Calculated properties

hydroxylated monoclinic HfO$_{2}$($\bar{1}$11) surface (2.3 terminal OH/nm², 2.3 bridging OH/nm²), surface O atom (bonded to 3 Hf, and to Mo of the adsorbate; 1.1 Å below the adsorbate-free surface's top heavy atom) beside the adsorbed product of the step O-MoCl4* + H2O → O-MoCl3(OH)* + HCl (earlier: MoCl5 binds at O-H and loses Cl as HCl), coverage = 0.76/nm2 / HSE06 ΔSCF on r2SCAN+rVV10 geometries (remark: its lab check passed, but had no case like this; the product may have lower forms) / O 1s binding energy (referenced to the vacuum level of the adsorbate-free surface, calibrated to one measured line) 535.83 eV / O 1s binding energy shift relative to the substrate peak 0.63 eV